{"compound": "trigonal Pb3 S2 Se1", "space_group": "P-3m1, trigonal", "method": "DFT-PBEsol", "elastic modulus C33 [GPa]": 82.92, "elastic modulus C44 [GPa]": 49.79, "Poisson's ratio (Voigt–Reuss–Hill average)": 0.266, "polycrystalline longitudinal sound velocity [km s⁻¹]": 3.550, "transverse elastic wave velocity in the polycrystal [km s⁻¹]": 2.004, "ΘD (elastic) [K]": 222.4}
{"compound": "Ba2SrTi3O9", "space_group": "P4mm", "system": "-1.5% biaxial strain in the (100) plane", "method": "MACE-MPA-0 (machine-learned potential)", "E_strained − E_unstrained [meV atom⁻¹]": 3.988, "average of the two in-plane principal stresses (tension taken as positive) [GPa]": -3.454}
{"compound": "monoclinic Mo1 N1 Ti1", "space_group": "C2, monoclinic", "method": "DFT (LDA)", "remark": "doubtful: it includes the strain energy of another functional's geometry", "E − E(I-4m2 ordering) [meV atom⁻¹]": -16.79}
{"compound": "trigonal Hg1 Se1 Te1 Zn1", "space_group": "P3m1, trigonal", "system": "+3% equibiaxial strain in (11-20), other strain components zero", "method": "DFT-PBEsol", "average nearest-neighbor distance [angstrom]": 2.594, "d_min(Zn–first shell) [angstrom]": 2.492, "first-shell Zn bond distance (max.) [angstrom]": 2.700}
{"compound": "BaSnCSe", "space_group": "R3m", "system": "at 2 GPa", "method": "DFT-PBE", "remark": "doubtful", "mean density of states in a window of roughly ±0.2 eV centred on EF [states/eV per atom]": 0.338}
{"compound": "rhombohedral Ga1 N2 Sc1", "space_group": "R-3m, rhombohedral", "method": "PET-OMAD-S (machine-learned potential)", "E − E(P3m1 ordering) [meV atom⁻¹]": 1.000}
{"compound": "monoclinic Al1 In1 N2", "space_group": "Cm, monoclinic", "method": "DFT-PBEsol", "remark": "doubtful: it includes the strain energy of another functional's geometry", "E_form [eV per atom]": -0.65}
{"compound": "trigonal Ca1 I6 Pb2", "space_group": "P3m1, trigonal", "method": "DFT-PBEsol", "calculated direct gap Eg,dir [eV]": 2.270}
{"compound": "trigonal Cd1 Mg1 Se10 Zn8", "space_group": "P3m1, trigonal", "system": "-1.5% isotropic strain within the (10-10) plane", "method": "DFT (r2SCAN)", "cell length c [angstrom]": 32.87, "mass per unit volume [g/cc]": 5.173, "average nearest-neighbor distance [angstrom]": 2.449, "d_min(Se–first shell) [angstrom]": 2.427, "first-shell Se bond distance (max.) [angstrom]": 2.618, "εzz (z normal to the (10-10) plane) [%]": 1.325}
{"compound": "Fe5Cu3", "space_group": "I4/mmm", "method": "DFT-PBE", "mass per unit volume [g/cc]": 8.217, "average nearest-neighbor distance [angstrom]": 2.542, "lattice constant a [angstrom]": 5.084, "cell length c [angstrom]": 7.348, "average nearest-neighbor distance at the 12-coordinate Fe site [angstrom]": 2.561}
{"compound": "monoclinic Ag1 Co1 Ge4 Ni2", "space_group": "Pm, monoclinic", "method": "DFT-PBEsol", "mass per unit volume [g/cc]": 8.444, "average nearest-neighbor distance [angstrom]": 2.360, "lattice constant a [angstrom]": 5.475, "cell length b [angstrom]": 3.491, "cell length c [angstrom]": 5.914, "cell angle beta (conventional cell) [°]": 90.62}
{"compound": "rhombohedral Ga2 In1 N3", "space_group": "R3, rhombohedral", "method": "r²SCAN+D3(BJ)", "calculated energy band gap [eV]": 1.25}
{"compound": "rhombohedral Bi1 Br1 Zn2", "space_group": "R3m, rhombohedral", "method": "PBE+D3(BJ)", "E_form [eV per atom]": -0.10}
{"compound": "orthorhombic Hf1 O6 Zr2", "space_group": "Immm, orthorhombic", "system": "3 GPa", "method": "DFT-PBEsol", "CBM effective mass [m0]": 0.78}
{"compound": "monoclinic Ag4 Cu1 Ni1 Sn2", "space_group": "Pm, monoclinic", "method": "DFT-PBE", "mean density of states in a window of roughly ±0.2 eV centred on EF [states/eV per atom]": 0.393}
{"compound": "cubic Ag1 Co1 Cs2 F6", "space_group": "Fm-3m, cubic", "method": "DFT-PBEsol", "mass per unit volume [g/cc]": 5.527, "average nearest-neighbor distance [angstrom]": 2.222, "lattice constant a [angstrom]": 8.693, "average nearest-neighbor distance at the 12-coordinate Cs site [angstrom]": 3.081}